[r2SCAN meta-GGA] YSc5P6 (C2/m): unscreened plasma energy of free electrons = 2.53 eV, lowest plasmon = 0.62 eV, width of clear window above plasmon = 0.26 eV, sunlight absorbed by an opaque piece = 59 %, daylight through a 10 nm film = 34 %, width of hyperbolic range = 0.00 eV
[r2SCAN meta-GGA] Li7Sn3 (P2_1/m): unscreened plasma energy of free electrons = 3.30 eV, least unscreened plasma energy over polarisations = 2.63 eV, lowest plasmon = 12.69 eV, sunlight absorbed by an opaque piece = 52 %, daylight through a 10 nm film = 30 %, width of hyperbolic range = 0.00 eV
[r2SCAN meta-GGA] Hf2BiSb (P4mm): unscreened plasma energy of free electrons = 4.33 eV, least unscreened plasma energy over polarisations = 3.71 eV, lowest plasmon = 16.94 eV, sunlight absorbed by an opaque piece = 50 %, daylight through a 10 nm film = 27 %, width of hyperbolic range = 0.00 eV
[r2SCAN+rVV10] AgSn2Sb (R-3m): unscreened plasma energy of free electrons = 7.42 eV, least unscreened plasma energy over polarisations = 7.20 eV, lowest plasmon = 13.08 eV, plasmonic quality −ε1/ε2 at 633 nm = 1.1, sunlight absorbed by an opaque piece = 17 %, daylight through a 10 nm film = 14 %
[r2SCAN meta-GGA] Pd3InP (P1): unscreened plasma energy of free electrons = 3.17 eV, least unscreened plasma energy over polarisations = 2.73 eV, lowest plasmon = 13.49 eV, plasmonic quality −ε1/ε2 at 633 nm = 0.16, sunlight absorbed by an opaque piece = 42 %, daylight through a 10 nm film = 28 %
[r2SCAN meta-GGA] ScHfRhPd (F-43m): unscreened plasma energy of free electrons = 5.78 eV, lowest plasmon = 11.44 eV, plasmonic quality −ε1/ε2 at 633 nm = 0.65, sunlight absorbed by an opaque piece = 39 %, daylight through a 10 nm film = 53 %, mean interband ε2 from 800 to 2500 nm = 21
[r2SCAN meta-GGA] Sc6PS4 (Cmcm): unscreened plasma energy of free electrons = 2.28 eV, least unscreened plasma energy over polarisations = 2.12 eV, lowest plasmon = 18.58 eV, plasmonic quality −ε1/ε2 at 633 nm = 0.51, sunlight absorbed by an opaque piece = 45 %, daylight through a 10 nm film = 51 %
[r2SCAN meta-GGA] PdAu (Pm-3m): unscreened plasma energy of free electrons = 6.45 eV, plasmonic quality −ε1/ε2 at 633 nm = 0.66, sunlight absorbed by an opaque piece = 34 %, daylight through a 10 nm film = 30 %, mean interband ε2 from 800 to 2500 nm = 23
[r2SCAN meta-GGA] Sr5InGa5 (P-6m2): unscreened plasma energy of free electrons = 2.58 eV, least unscreened plasma energy over polarisations = 2.51 eV, lowest plasmon = 11.21 eV, plasmonic quality −ε1/ε2 at 633 nm = 0.12, sunlight absorbed by an opaque piece = 44 %, daylight through a 10 nm film = 27 %
[r2SCAN meta-GGA] Sr2Pt4In3Bi (P-4m2): unscreened plasma energy of free electrons = 4.09 eV, least unscreened plasma energy over polarisations = 2.19 eV, lowest plasmon = 10.85 eV, plasmonic quality −ε1/ε2 at 633 nm = 0.92, sunlight absorbed by an opaque piece = 34 %, daylight through a 10 nm film = 39 %
[r2SCAN meta-GGA] Ba2PtAu3 (Pmm2): unscreened plasma energy of free electrons = 3.58 eV, least unscreened plasma energy over polarisations = 2.77 eV, lowest plasmon = 7.49 eV, sunlight absorbed by an opaque piece = 58 %, daylight through a 10 nm film = 40 %, width of hyperbolic range = 0.00 eV
[r2SCAN meta-GGA] BaNiIn6 (P4/mmm): unscreened plasma energy of free electrons = 4.81 eV, least unscreened plasma energy over polarisations = 3.56 eV, lowest plasmon = 11.27 eV, sunlight absorbed by an opaque piece = 37 %, daylight through a 10 nm film = 16 %, width of hyperbolic range = 0.00 eV
[r2SCAN meta-GGA] VAgAl (P4/nmm): unscreened plasma energy of free electrons = 4.60 eV, least unscreened plasma energy over polarisations = 1.64 eV, lowest plasmon = 16.31 eV, sunlight absorbed by an opaque piece = 43 %, daylight through a 10 nm film = 21 %, width of hyperbolic range = 0.47 eV
[r2SCAN meta-GGA] Au6ZnSn (C2/m): unscreened plasma energy of free electrons = 7.23 eV, least unscreened plasma energy over polarisations = 6.72 eV, plasmonic quality −ε1/ε2 at 633 nm = 1.3, sunlight absorbed by an opaque piece = 23 %, daylight through a 10 nm film = 31 %, width of hyperbolic range = 0.00 eV
[r2SCAN meta-GGA] Ta2MoPt (P4/mmm): unscreened plasma energy of free electrons = 5.25 eV, lowest plasmon = 15.01 eV, sunlight absorbed by an opaque piece = 39 %, daylight through a 10 nm film = 11 %, width of hyperbolic range = 0.00 eV, mean interband ε2 from 800 to 2500 nm = 25
[r2SCAN meta-GGA] BaMgAg2 (R3m): unscreened plasma energy of free electrons = 4.51 eV, least unscreened plasma energy over polarisations = 2.72 eV, lowest plasmon = 7.42 eV, plasmonic quality −ε1/ε2 at 633 nm = 1.3, sunlight absorbed by an opaque piece = 32 %, daylight through a 10 nm film = 50 %
[r2SCAN meta-GGA] MgHfAgAu (F-43m): unscreened plasma energy of free electrons = 4.84 eV, lowest plasmon = 12.17 eV, plasmonic quality −ε1/ε2 at 633 nm = 0.42, sunlight absorbed by an opaque piece = 42 %, daylight through a 10 nm film = 41 %, mean interband ε2 from 800 to 2500 nm = 35
[r2SCAN meta-GGA] CuAg8In2 (C2/m): unscreened plasma energy of free electrons = 7.44 eV, least unscreened plasma energy over polarisations = 7.10 eV, plasmonic quality −ε1/ε2 at 633 nm = 1.7, sunlight absorbed by an opaque piece = 18 %, daylight through a 10 nm film = 35 %, width of hyperbolic range = 0.00 eV
[r2SCAN meta-GGA] AcMg2Ag (Cmcm): unscreened plasma energy of free electrons = 3.69 eV, least unscreened plasma energy over polarisations = 3.27 eV, lowest plasmon = 10.76 eV, plasmonic quality −ε1/ε2 at 633 nm = 0.56, sunlight absorbed by an opaque piece = 33 %, daylight through a 10 nm film = 23 %
[r2SCAN meta-GGA] BaPdZn11 (C2/m): unscreened plasma energy of free electrons = 5.21 eV, least unscreened plasma energy over polarisations = 4.46 eV, lowest plasmon = 11.43 eV, plasmonic quality −ε1/ε2 at 633 nm = 0.55, sunlight absorbed by an opaque piece = 26 %, daylight through a 10 nm film = 18 %
[r2SCAN meta-GGA] La2Ni6AlSi (C2/m): unscreened plasma energy of free electrons = 2.65 eV, least unscreened plasma energy over polarisations = 2.44 eV, lowest plasmon = 12.91 eV, plasmonic quality −ε1/ε2 at 633 nm = 0.45, sunlight absorbed by an opaque piece = 39 %, daylight through a 10 nm film = 26 %
[r2SCAN meta-GGA] InSn4S5 (I4/m): unscreened plasma energy of free electrons = 2.46 eV, least unscreened plasma energy over polarisations = 2.36 eV, lowest plasmon = 15.72 eV, interband onset = 0.49 eV, sunlight absorbed by an opaque piece = 51 %, daylight through a 10 nm film = 20 %
[r2SCAN meta-GGA] Ti2Nb2Mo3 (C2/m): unscreened plasma energy of free electrons = 4.77 eV, least unscreened plasma energy over polarisations = 4.27 eV, lowest plasmon = 10.63 eV, plasmonic quality −ε1/ε2 at 633 nm = 0.16, sunlight absorbed by an opaque piece = 34 %, daylight through a 10 nm film = 16 %
[r2SCAN meta-GGA] Mn6NiRh (P4/mmm): unscreened plasma energy of free electrons = 3.44 eV, least unscreened plasma energy over polarisations = 3.18 eV, lowest plasmon = 12.04 eV, sunlight absorbed by an opaque piece = 42 %, daylight through a 10 nm film = 14 %, width of hyperbolic range = 0.00 eV
[r2SCAN meta-GGA] Sc3Zr3CuTe2 (P-62m): unscreened plasma energy of free electrons = 3.03 eV, least unscreened plasma energy over polarisations = 1.13 eV, lowest plasmon = 15.91 eV, sunlight absorbed by an opaque piece = 45 %, daylight through a 10 nm film = 24 %, width of hyperbolic range = 0.21 eV
[r2SCAN meta-GGA] CaLaAu2Zn2 (P-3m1): unscreened plasma energy of free electrons = 4.71 eV, least unscreened plasma energy over polarisations = 3.77 eV, lowest plasmon = 3.90 eV, width of clear window above plasmon = 0.00 eV, plasmonic quality −ε1/ε2 at 633 nm = 0.74, sunlight absorbed by an opaque piece = 33 %
[r2SCAN meta-GGA] Ba2MgAu4Ga3 (P-4m2): unscreened plasma energy of free electrons = 4.15 eV, least unscreened plasma energy over polarisations = 4.06 eV, lowest plasmon = 9.69 eV, plasmonic quality −ε1/ε2 at 633 nm = 0.46, sunlight absorbed by an opaque piece = 36 %, daylight through a 10 nm film = 26 %
[r2SCAN meta-GGA] ScMg2Sb (P4/mmm): unscreened plasma energy of free electrons = 4.18 eV, lowest plasmon = 13.89 eV, sunlight absorbed by an opaque piece = 44 %, daylight through a 10 nm film = 30 %, mean interband ε2 from 800 to 2500 nm = 26
[r2SCAN meta-GGA] VCoNiRh (Pmmm): unscreened plasma energy of free electrons = 4.02 eV, least unscreened plasma energy over polarisations = 3.91 eV, lowest plasmon = 10.86 eV, plasmonic quality −ε1/ε2 at 633 nm = 0.08, sunlight absorbed by an opaque piece = 32 %, daylight through a 10 nm film = 8 %
[r2SCAN meta-GGA] Sr3AgAl3Ge2 (P-62m): unscreened plasma energy of free electrons = 2.72 eV, least unscreened plasma energy over polarisations = 2.60 eV, lowest plasmon = 12.63 eV, sunlight absorbed by an opaque piece = 44 %, daylight through a 10 nm film = 20 %, width of hyperbolic range = 0.00 eV
[r2SCAN meta-GGA] SrYS2 (P4/mmm): unscreened plasma energy of free electrons = 4.68 eV, least unscreened plasma energy over polarisations = 4.47 eV, lowest plasmon = 2.16 eV, width of clear window above plasmon = 1.77 eV, plasmonic quality −ε1/ε2 at 633 nm = 0.68, sunlight absorbed by an opaque piece = 47 %
[r2SCAN meta-GGA] La3Pt8Al (R3m): unscreened plasma energy of free electrons = 2.96 eV, least unscreened plasma energy over polarisations = 2.80 eV, lowest plasmon = 12.03 eV, sunlight absorbed by an opaque piece = 45 %, daylight through a 10 nm film = 20 %, width of hyperbolic range = 0.00 eV